Calculated properties

SCAN predicts that Zn2CaP2 (P-3m1, No. 164) (+2% (0001) biaxial strain, out-of-plane dimension fixed) has a mean electron mass of 0.32 electron masses.
PET-OMat-S (machine-learned potential) gives ScSbSeTe2 (Imm2, No. 44) a lowest optical phonon at the zone centre (negative if imaginary) of -57.61 cm⁻¹.
In experiments on AlCuS2 (I-42d), the density is 3.45 g/cm³ and a = 5.323, c = 10.44 Å (chalcopyrite, 298 K). DFT-PBE predicts that chalcopyrite AlCuS2 has a density of 3.397 g/cm³, a mean distance to the nearest neighbour of 2.296 Å, a lattice constant a of 5.348 Å, a lattice constant c of 10.57 Å and a mean distance from the Al site to its 4 nearest neighbours of 2.284 Å.
AM05 predicts that CSiO4 (F-43m, No. 216) (remark: without LO-TO splitting) has a top optical phonon of 1288 cm⁻¹.
DFT (r2SCAN) predicts that ordered TiSi0.5Ge0.5 (P-6m2, No. 187) ((0001)-plane biaxial strain: -0.8%) (remark: without LO-TO splitting) has a top optical phonon of 403 cm⁻¹.
DFT-PBEsol predicts that rutile WO2 (P4_2/mnm, No. 136) (remark: without LO-TO splitting) has a top optical phonon of 749 cm⁻¹.
DFT-PBEsol gives MgLi2 (Fd-3m) (-1% biaxial strain in the (001) plane) (remark: without LO-TO splitting) a top optical phonon of 502 cm⁻¹.
MACE-MPA-0 (machine-learned potential) predicts that HfZr2TiN4 (Pmm2) has a bulk modulus of 263 GPa.